{"formula": "zinc-blende GaSb", "sg": "F-43m", "case": "Y on Ga's site, neutral, Y relaxed off the site, like an interstitial beside a vacancy", "xc": "PBEsol", "remark": "from a small supercell, whose images affect the defect strongly", "distance from Y to Ga (the 3 nearest Ga among the neighbors of Y and of its starting site) [Å]": 2.94, "distance from Y to Sb (the 3 nearest Sb among the neighbors of Y and of its starting site) [Å]": 2.96, "distance from Y to Sb (the 4th to 6th nearest Sb among the neighbors of Y and of its starting site) [Å]": 3.19, "distance from Y to Sb (the 7th nearest Sb among the neighbors of Y and of its starting site) [Å]": 4.62}